Computed values

gallium aluminum nitride (GaAlN2) (#156), uniaxial strain ε = +1.5% along [1-100]; PET-OMat-S+D3(BJ) (machine-learned potential) (remark: without LO-TO splitting); highest zone-center phonon 701 cm-1
In2Ge2O5 (#164), same cell size and shape as Lu2Ge2O5; HSE06@PBE; calculated band gap 1.1 eV
TiMoCSn (#25); LDA; density of states within about 0.2 eV of the Fermi level 1.066 states/eV per atom
InSbSTe2, atomically thin sheet; HSE03 (remark: doubtful); electron affinity 5.1 eV
InAuS (Cmme); PBE; volume 31 Å³/atom
WO2Cl (P4/mmm); LDA; volume 17 Å³/atom
barium zirconium titanium oxide (Ba2ZrTiO6) (#225), at 20 gigapascals; HSE06; calculated smallest direct gap 4.014 eV
Te3MoO12 (#123); r2SCAN (remark: doubtful); mean distance to the nearest neighbour 1.880 Å